Calculated properties

hybrid DFT (HSE06) gives a pair made of a vanadium substitutional on Si and a Cl substitutional on C in 4H-silicon carbide [P6₃mc] (remark: another spin is within 0.1 eV) a total magnetisation (charge state +1) of 3 μB and a total magnetisation (charge state 0) of 2 μB. hybrid DFT (HSE06) gives the H–Ti complex (Hᵢ–Ti_Hf) in monoclinic hafnia [P2₁/c] a total magnetisation (charge state +1) of 0 μB, a total magnetisation (charge state 0) of 1 μB, a total magnetisation (charge state -2) of 1 μB and a total magnetisation (charge state -3) of 2 μB. hybrid DFT (HSE06) predicts that C on Si's site next to C on Si's site in diamond cubic Si [Fd-3m] has a total magnetisation (charge state -1) of 1 μB and a total magnetisation (charge state -2) of 0 μB. hybrid DFT (HSE06) gives S on O's site in α-quartz SiO2 [P3221] (remark: S_O(+2) may not be converged; the host may rearrange around S_O(+2)) a total magnetisation (charge state +2) of 0 μB.